| Formula | Case | Functional | Remark | Defect level (+5/+4) above EV of a-InGaZnO4 [eV] |
|---|---|---|---|---|
| V_O–N complex near the a-SiO2/a-InGaZnO4 interface | 6.4 Å from interface 1 on the amorphous InGaZnO4 side | r2SCAN | one site in one model; the glass itself may hold the carrier; the defect moves or rebonds away from this site; includes a wider rearrangement of the stack; an unsure charge correction; the same calculation in HSE06 missed its lab check | 1.05 |